Al$_2$Au$_4$AgY (space group R-3m, No. 166) was studied in r²SCAN, where its volume-specific absorption cross-section σ$_{abs}$/V of a small sphere in H₂O (400–700 nm) equals 24 μm²/μm³ and its volume-specific absorption cross-section σ$_{abs}$/V of a small sphere in H₂O (700–1350 nm) equals 3.0 μm²/μm³.
Within r²SCAN, CaMg2Rh (space group Pnma) is found to have a width of the hyperbolic frequency range of 0.00 eV and an average interband ε₂ between 800 and 2500 nm of 37.
CuK$_2$H$_2$F$_8$ (space group P2$_1$/c, No. 14) was studied in r²SCAN, where its effective mass of electrons along the crystallographic a axis equals 19 mₑ.
ZrRuAl5 (space group P4/mmm) was studied in r²SCAN, where its mean net atomic charge of Zr from Bader analysis equals 1.03 e, its mean net atomic charge of Ru from Bader analysis equals -4.69 e and its mean net atomic charge of Al from Bader analysis equals 0.73 e.
tungsten(VI) oxytetrafluoride (WOF$_4$) (space group I4, No. 79) was studied in r²SCAN+rVV10, where its n-type DOS effective mass equals 6.8 mₑ, its conduction band effective density of states N$_c$ at 300 K equals 4.4e+20 cm⁻³, its energy difference between the first and second conduction bands equals 0.19 eV, its hole eff. mass equals 6.3 mₑ, its m*$_{DOS}$,h equals 30 mₑ and its VB effective density of states at 300 K equals 4.1e+21 cm⁻³.
Zr5PdZn4 (space group P4/mmm) was studied in r²SCAN, where its unscreened plasma frequency equals 2.49 eV, its root mean square (RMS) electron velocity on the Fermi surface equals 3.19 ×10⁵ m/s, its product of electrical resistivity ρ and carrier mean free path λ equals 28.0 ×10⁻¹⁶ Ω m², its lowest plasma frequency ω$_p$ equals 1.63 eV, its maximum plasma frequency equals 2.82 eV and its ρ$_{0λ}$ along the best axis equals 22.6 ×10⁻¹⁶ Ω m².
Within r²SCAN, AlCr$_2$Ti$_2$C$_3$ MAX phase is found to have an enthalpy of formation of -0.6 eV per atom.
Within r²SCAN+rVV10, InPSeS$_3$ (space group P1, No. 1) is found to have an electron effective mass m$_e$* at 21° from the (001) normal of 0.77 mₑ, an electron effective mass m$_e$* at 8° to [01−1] of 1.4 mₑ and a m$_e$* (18° from [100]) of 1.6 mₑ.
Within r²SCAN, AgAu4Al (space group Cmmm) is found to have an Au–Al nearest-neighbor distance of 2.57 angstrom, a minimum Ag–Ag interatomic distance of 2.86 angstrom and a minimum Au–Au interatomic distance of 2.87 angstrom.
Within r²SCAN, Pd$_4$CaSr$_2$Sb$_3$ (space group P-4m2, No. 115) is found to have a wavelength at the reflectance minimum of 500 nm and a dip reflectivity R$_{dip}$ of 31 %.
Within r²SCAN, Hf₂FeRu (space group No. 123) is found to have an atomic volume of 16 Å^3/atom.
Ga$_2$Ag$_6$Mg$_3$ (space group C2/m, No. 12) was studied in r²SCAN, where its enthalpy of formation equals -0.1 eV per atom.
Within r²SCAN+U, Mn$_3$CoMgO$_8$ (space group R-3m, No. 166) is found to have an in-plane (ab) hole effective mass of 4.0 mₑ and a c-axis hole effective mass of 3.6 mₑ.
IrMnBiO$_6$ (space group P4$_2$nm, No. 102) was studied in r²SCAN+U, where its shear modulus G equals 55.3 GPa, its Young's modulus equals 148 GPa, its Poisson ratio (ν) equals 0.34, its mass density equals 8.60 g/cc, its hydrostatic bulk modulus equals 152 GPa and its universal anisotropy index A^U equals 2.3.
RuV$_2$Ti$_2$ (space group I4/mmm, No. 139) was studied in r²SCAN, where its ρλ figure of merit along the worst transport axis equals 30.7 ×10⁻¹⁶ Ω m².
Within r²SCAN, Sn$_2$InRh$_3$Y$_3$ (space group Amm2, No. 38) is found to have a shear modulus G of 33.8 GPa, a Young's modulus of 92.1 GPa, a Poisson ratio (ν) of 0.36, a mass density of 8.14 g/cc, a hydrostatic bulk modulus of 111 GPa and a universal anisotropy index A^U of 1.1.
AlCr$_4$Si (space group P4/mmm, No. 123) was studied in r²SCAN, where its unscreened plasma frequency equals 2.17 eV, its root mean square (RMS) electron velocity on the Fermi surface equals 2.31 ×10⁵ m/s, its product of electrical resistivity ρ and carrier mean free path λ equals 26.1 ×10⁻¹⁶ Ω m², its lowest plasma frequency ω$_p$ equals 1.72 eV, its maximum plasma frequency equals 2.36 eV and its ρ$_{0λ}$ along the best axis equals 22.7 ×10⁻¹⁶ Ω m².
Heusler InMnCu$_2$ was studied in r²SCAN, where its Mn magnetic moment equals 3.98 μ_B and its In magnetic moment equals -0.04 μ_B.
CoCrVSi (space group F-43m, No. 216) was studied in r²SCAN, where its unscreened plasma frequency equals 0.27 eV and its root mean square (RMS) electron velocity on the Fermi surface equals 1.47 ×10⁵ m/s.
Within r²SCAN+U, Sr2CaPuO6 (space group P21/c) is found to have an atomic volume of 15 Å^3/atom.
Within r²SCAN+rVV10 shifted to the HSE06 gap, C$_7$H$_8$BrNO$_2$ (space group P2$_1$/c, No. 14) is found to have an energy at which direct absorption first reaches 1 per micrometre of 4.19 eV, a computed absorption onset energy minus bandgap of 0.30 eV, an energy at which direct absorption first reaches 10 per micrometre of 4.40 eV, an α at 589 nm (direct transitions only) of 0.00 per μm and a theoretical maximum power conversion efficiency of a 0.5 μm thick solar cell from direct absorption of 0.0 %.
Within r²SCAN, Ag$_4$AcBa (space group P6/mmm, No. 191) is found to have an intensity reflection coefficient at 450 nm of 53 %, an intensity reflection coefficient at 550 nm of 67 %, an intensity reflection coefficient at 633 nm of 67 % and an intensity reflection coefficient at 650 nm of 68 %.
Ba2Rh2Sb (space group C2/c) was studied in r²SCAN+rVV10, where its EFG tensor eigenvalue V$_{zz}$ for Sb equals -1.97 ×10²¹ V/m², its antimony electric field gradient (EFG) asymmetry parameter equals 0.60, its abs(C$_Q$) for Sb equals 25.9 MHz and its highest Sb NQR frequency equals 7.32 MHz.
Within r²SCAN, Zn2Sn3O8 (space group C2/m) is found to have a Zn–O nearest-neighbor distance of 1.96 angstrom and a Sn–O nearest-neighbor distance of 2.03 angstrom.